Computed values

wurtzite GaN (P63mc), S on N's site next to interstitial N, charge 0, Cs symmetry by PBEsol at r2SCAN's lattice => N-S bond distance at the defect site 1.654 Å